First-principles data

Within r²SCAN, FNZn₂ [Pna2₁] is found to have a volume of 16.2 Å^3/atom.
Fe₅Ga [Cmmm] was studied in r²SCAN, where its E_f equals -0.07 eV atom⁻¹.
A (100)-oriented surface of PbTeTi₆ [Pm3̄] was studied in r2SCAN+rVV10, where its workfunction equals 3.77 eV.
Within r²SCAN, Al₂Co₃Ge₂ [R3̄m] is found to have an E_f of -0.26 eV atom⁻¹.